First-principles data

r2SCAN and r2SCAN+rVV10 run on orthorhombic Ag3AsSe4 (space group Pmn21) finished: electronic dielectric constant = 10.6, ε_ion = 2.51, optical index n = 3.26, optical anisotropy Δn = 0.151, optical reflectivity at photon energies below E_g = 0.281, electronic polarizability volume = 35.8 Å³ per formula unit
r2SCAN and r2SCAN+rVV10 run on K2NaInP2 (space group Ibam) finished: electronic dielectric constant = 5.83, ε_ion = 5.36, optical index n = 2.41, optical anisotropy Δn = 0.367, optical reflectivity at photon energies below E_g = 0.172, electronic polarizability volume = 23.7 Å³ per formula unit
r2SCAN and r2SCAN+rVV10 run on monoclinic ZnHgTe2 (space group Cm) finished: electronic dielectric constant = 10.4, ε_ion = 5.20, optical index n = 3.23, optical anisotropy Δn = 0.050, optical reflectivity at photon energies below E_g = 0.278, electronic polarizability volume = 22.6 Å³ per formula unit
r2SCAN+U and HSE06 run on triclinic NiAsO3 (space group P1) finished: electronic dielectric constant = 3.85, ε_ion = 4.87, optical index n = 1.96, optical anisotropy Δn = 0.061, optical reflectivity at photon energies below E_g = 0.106, electronic polarizability volume = 6.99 Å³ per formula unit
r2SCAN and r2SCAN+rVV10 run on rhombohedral InZnAsTe (space group R3m) finished: electronic dielectric constant = 10.2, ε_ion = 2.74, optical index n = 3.19, optical anisotropy Δn = 0.039, optical reflectivity at photon energies below E_g = 0.273, electronic polarizability volume = 20.3 Å³ per formula unit
r2SCAN run on monoclinic AlZnBaF7 (space group P21/c) finished: electronic dielectric constant = 2.28, ε_ion = 6.20, optical index n = 1.51, optical anisotropy Δn = 0.020, optical reflectivity at photon energies below E_g = 0.041, electronic polarizability volume = 9.02 Å³ per formula unit
r2SCAN run on tetragonal MgGeP2 (space group P-4m2) finished: electronic dielectric constant = 8.89, ε_ion = 2.32, optical index n = 2.98, optical anisotropy Δn = 0.155, optical reflectivity at photon energies below E_g = 0.248, electronic polarizability volume = 15.2 Å³ per formula unit
r2SCAN run on orthorhombic Cu2SrGeSe4 (space group Ama2) finished: electronic dielectric constant = 8.22, ε_ion = 4.00, optical index n = 2.87, optical anisotropy Δn = 0.300, optical reflectivity at photon energies below E_g = 0.233, electronic polarizability volume = 32.2 Å³ per formula unit